{"compound": "TlSe-type In0.5Ga0.5Te", "system": "Mn_In center, 1 out of 8", "method": "LDA", "remark": "doubtful: the moment doesn't fit the electron count, so bands are partly filled on this k-mesh", "net spin moment of the cell [μB]": 5.498, "largest spin moment on one atom [μB]": 5.050}
{"compound": "CdCu2SiS4", "space_group": "I-42m", "system": "Bi_Cd center, 1 out of 5", "method": "r2SCAN+D3(BJ)-ATM", "net spin moment of the cell [μB]": 1, "largest spin moment on one atom [μB]": 0.314}